Computed values

Crystal  Symmetry  System  Theory  Result
Na<sub>2</sub>InCrO<sub>4</sub>  C2/m  +1.5% biaxial strain in the (001) plane  PBE  volume 12.0 Å^3/atom
LaScAl<sub>2</sub>O<sub>6</sub>  P-3m1  -  PBEsol  directionally averaged hole effective mass (harmonic mean) 1.647 mₑ